| Compound | Case | Functional | Remark | Result |
|---|---|---|---|---|
| a free-standing (111) film of 5 cation layers cut from polar orthorhombic (Pca21) HfO2 | polar axis c, with 1 × (F⁻ added on the positive face and O replaced by F on the negative face) per 45 Å² cell | LDA on r2SCAN+rVV10 geometries | not checked against measurements | surface energy (mean of both faces, relative to the crystal and free HF and H2O at 0 K) 1.04 J/m²; energy relative to the bulk monoclinic (P21/c) phase and free HF and H2O at 0 K 339.8 meV per cation; energy of the crystal that it was cut from relative to the bulk monoclinic (P21/c) phase 48.6 meV per cation; energy change from the bare film (per pair of charges put on the faces, taking up HF and giving off H2O, negative if favorable) -3.532 eV; vacuum level at the polarization's positive face minus that at its negative face 0.57 eV |
| a free-standing (100) film of 6 cation layers cut from non-polar orthorhombic (Pbcn) ZrO2 | indexed on a 5.0 × 5.6 × 5.2 Å cell, bare | PBEsol on r2SCAN+rVV10 geometries | not checked against measurements; the Pbcn crystal isn't quite a minimum; it may have no barrier to the lower form; only metastable | surface energy (mean of both faces) 1.91 J/m²; energy relative to the bulk monoclinic (P21/c) phase 738.6 meV per cation; magnitude of the difference between its faces' vacuum levels 0.05 eV |
| Pca2_1 Hf0.5Zr0.5O2 (100) slab in vacuum (6 cation layers) | polar axis along c, alternating Hf and Zr planes, clean surfaces | r2SCAN+rVV10 | not checked against measurements | surface energy (mean of both faces) 1.87 J/m²; energy relative to the bulk monoclinic (P21/c) phase 535.8 meV per cation; energy of the crystal that it was cut from relative to the bulk monoclinic (P21/c) phase 38.7 meV per cation; vacuum level at the polarization's positive face minus that at its negative face -0.20 eV |